DFT results

compound; system; method; remark; initial-state Zn 1s binding-energy shift (relative to its element's mean in the defect-free film) [eV]; initial-state Zn 1s binding-energy shift (relative to the same atom without the defect) [eV]
amorphous InGaZnO4 of low density (5.53 g/cm³); "Zn atom (bonded to 4 O; 3.64 Å from the defect) at an O vacancy holding one H (charge +1; as H on metal; the missing O was bonded to 1 Ga and 2 Zn; nearest metals Ga at 1.7 Å, Zn at 1.8 Å, Zn at 2.4 Å, Zn at 3.3 Å and Zn at 3.4 Å)"; r²SCAN; "not checked against measurements; a learned potential made the glass; without the cell's charged background, about 0.2 eV higher per unit of positive charge; with the core hole its sign may differ"; 0.22; -0.12
amorphous In-Ga-Zn oxide (In:Ga:Zn = 1:3:6); "Zn atom (bonded to 4 O; 2.59 Å from the defect) at interstitial H (charge -1; as a hydroxyl; nearest metals Ga at 2.4 Å, Zn at 2.5 Å, Zn at 2.6 Å, Zn at 2.7 Å and Ga at 2.9 Å)"; r²SCAN; "not checked against measurements; a learned potential made the glass; metals trap two of the electrons, and in HSE06 such forms are almost never as stable as charge +1; includes a lasting rearrangement of the glass; without the cell's charged background, about 0.2 eV higher per unit of positive charge; with the core hole its sign may differ"; 0.36; 0.11
amorphous oxide with a metal composition of In:Ga:Zn = 1:3:2; "Zn atom (bonded to 5 O; to 6 O without the defect; 2.04 Å from the defect) at an O vacancy (charge 0; the missing O was bonded to 1 Ga and 3 Zn; nearest metals Zn at 1.4 Å, Ga at 1.6 Å, Zn at 2.0 Å, Zn at 2.0 Å and Ga at 3.1 Å)"; r²SCAN; "not checked against measurements; a learned potential made the glass; with the core hole its sign may differ"; 0.18; 0.65
amorphous oxide with a metal composition of In:Ga:Zn = 1:1:2; "Zn atom (bonded to 4 O; to 5 O without the defect; 2.35 Å from the defect) at an O vacancy holding one H (charge -1; as H on metal; the missing O was bonded to 2 In and 2 Zn; nearest metals In at 1.7 Å, Zn at 1.9 Å, Zn at 2.0 Å, Zn at 2.6 Å and Zn at 3.3 Å)"; r²SCAN; "not checked against measurements; a learned potential made the glass; it may ionize in a larger cell; metals trap two of the electrons, and in HSE06 such forms are almost never as stable as charge +1; includes a lasting rearrangement of the glass; without the cell's charged background, about 0.2 eV higher per unit of positive charge; with the core hole its sign may differ"; -0.11; 0.14
a-InZnO (In:Zn = 1:3); "Zn atom (bonded to 4 O; to 5 O without the defect; 3.42 Å from the defect) at an O vacancy (charge 0; the missing O was bonded to 2 In and 2 Zn; nearest metals In at 1.4 Å, Zn at 2.1 Å, In at 2.7 Å, Zn at 3.2 Å and Zn at 3.3 Å)"; r²SCAN; "not checked against measurements; a learned potential made the glass; includes a lasting rearrangement of the glass; with the core hole its sign may differ"; 0.19; 0.56
a-GaZnO (Ga:Zn = 1:5); "Zn atom (bonded to 4 O; 3.54 Å from the defect) at an O vacancy (charge +2; the missing O was bonded to 4 Zn; nearest metals Zn at 2.1 Å, Zn at 2.3 Å, Zn at 2.3 Å, Zn at 2.4 Å and Zn at 2.9 Å)"; r²SCAN; "not checked against measurements; a learned potential made the glass; without the cell's charged background, about 0.2 eV higher per unit of positive charge; with the core hole its sign may differ"; -0.04; 0.22
amorphous oxide with a metal composition of In:Ga:Zn = 2:1:1; "Zn atom (bonded to 4 O; to 5 O without the defect; 2.11 Å from the defect) at an O vacancy (charge 0; the missing O was bonded to 3 In and 1 Zn; nearest metals In at 1.8 Å, In at 2.0 Å, Zn at 2.1 Å, In at 2.6 Å and Ga at 3.3 Å)"; r²SCAN; "not checked against measurements; a learned potential made the glass; with the core hole its sign may differ"; 0.61; 0.57
amorphous oxide with a metal composition of In:Ga:Zn = 5:1:3; "Zn atom (bonded to 4 O; 3.74 Å from the defect) at an O vacancy holding two H (charge 0; as two H on metals; the missing O was bonded to 3 In and 1 Ga; nearest metals Ga at 1.9 Å, In at 2.3 Å, In at 2.3 Å, In at 2.4 Å and In at 3.5 Å)"; r²SCAN; "not checked against measurements; a learned potential made the glass; with the core hole its sign may differ"; 0.22; 0.20
amorphous oxide with a metal composition of In:Ga:Zn = 1:1:4; "Zn atom (bonded to 4 O; 2.44 Å from the defect) at an O vacancy (charge +2; the missing O was bonded to 1 In and 3 Zn; nearest metals In at 2.0 Å, Zn at 2.4 Å, Zn at 2.4 Å, Zn at 2.5 Å and Zn at 3.1 Å)"; r²SCAN; "not checked against measurements; a learned potential made the glass; without the cell's charged background, about 0.2 eV higher per unit of positive charge; with the core hole its sign may differ"; 0.17; 0.38
amorphous oxide with a metal composition of In:Ga:Zn = 2:1:2; "Zn atom (bonded to 4 O; 2.91 Å from the defect) at interstitial H (charge -1; as a hydroxyl; nearest metals Ga at 2.4 Å, Zn at 2.4 Å, Zn at 2.6 Å, Zn at 2.7 Å and Zn at 2.9 Å)"; r²SCAN; "not checked against measurements; a learned potential made the glass; metals trap two of the electrons, and in HSE06 such forms are almost never as stable as charge +1; includes a lasting rearrangement of the glass; without the cell's charged background, about 0.2 eV higher per unit of positive charge; with the core hole its sign may differ"; -0.10; 0.07